Q: What does r²SCAN give for interstitial carbon in orthorhombic magnesium silicon nitride?
A: The relaxation volume of one C interstitial is 14.3 Å^3 and the Δμ_tot of the cell upon incorporation of a single C atom is 0.00 μ_B.

Task: estimate the r²SCAN result for interstitial C in WMo [Fd-3m].
Answer: relaxation volume of one C interstitial 9.1 Å^3 and Δμ_tot of the cell upon incorporation of a single C atom 0.00 μ_B

Task: estimate the r²SCAN result for interstitial carbon in BaNiGe [Pnma].
Answer: relaxation volume of one C interstitial 7.3 Å^3 and Δμ_tot of the cell upon incorporation of a single C atom 0.00 μ_B

Task: estimate the r²SCAN result for interstitial carbon in Zr3Zn2O [P4132] (remark: with one O atom pushed out of its site).
Answer: relaxation volume of one C interstitial 14.9 Å^3

Q: What does r²SCAN give for interstitial carbon in InAlO2 [R-3m]?
A: The relaxation volume of one C interstitial is 18.8 Å^3 and the Δμ_tot of the cell upon incorporation of a single C atom is 0.00 μ_B.

Q: What does r²SCAN give for interstitial carbon in MoN2 (molybdenum dinitride) [P-6m2]?
A: The relaxation volume of one C interstitial is 11.2 Å^3 and the Δμ_tot of the cell upon incorporation of a single C atom is 0.00 μ_B.

Task: estimate the r2SCAN+rVV10 result for interstitial carbon in CsSmSiS4 [P212121] (remark: 4f moments left out).
Answer: relaxation volume of one C interstitial 12.2 Å^3 and Δμ_tot of the cell upon incorporation of a single C atom 0.00 μ_B